Computed values

Formula, System, Theory, Work function [eV], measured
β-tin, "(100) facet, slab thickness = 17.5 Å", PBEsol, 4.10, work function = 4.4 eV ((100) face)
ZnCuAgPt, "thin film exposing the (110) face, thickness ≈ 9 Å, indices referred to the ordered cell, Cd substituted for the outermost Ag", r²SCAN, 4.60, -